Simulation summary

The reaction Mo(CO)6 → Mo(CO)5* + CO at a full inhibitor layer of methanethiol (bound by MeSH + OH* → CH3S* + H2O; 4.5 per nm²) on OH-terminated amorphous Al₂O₃ (7.2 OH nm⁻²) (1.11 nm² cell, gas at 10 Pa) was studied in transition-state theory on ωB97M-V//r2SCAN+rVV10 (remark: not checked against measurements; from a constrained structure, not a true saddle; one patch of a glass that a learned potential made; the slab has a lower form; with estimated vibrations), where its log10(k/s⁻¹) from the adsorbed state at 250 °C equals -14.9.
Within HISS, a Si dangling bond (backed by three N) with B in place of the Si near the interface of SiO2 on Si3N4 (6.8 Å into the amorphous Si3N4 from interface 1) (remark: one site in one model; the same calculation in HSE06 missed its lab check) is found to have an E(0/-2) − EV, with EV of amorphous Si₃N₄ of 3.64 eV.